{"formula": "KS", "sg": "P-62m", "xc": "PBEsol", "mean atomic volume [Å³/atom]": 29.6}
{"formula": "WNi₃Zn₂", "sg": "P4/mmm", "xc": "MACE-MPA-0 (machine-learned potential)", "mean atomic volume [Å³/atom]": 12.5}